Within DFT-r2SCAN, Sr2PdCuIn4 (space group Amm2, no. 38) is found to have an elastic stiffness constant C44 of 24.7 GPa, an elastic stiffness constant C55 of 23.5 GPa and an elastic stiffness constant C66 of 48.3 GPa.
Within DFT-r2SCAN, LaGaAl2 (space group Cmcm) is found to have an elastic stiffness constant C44 of 70.5 GPa, an elastic stiffness constant C55 of 54.1 GPa and an elastic stiffness constant C66 of 29.8 GPa.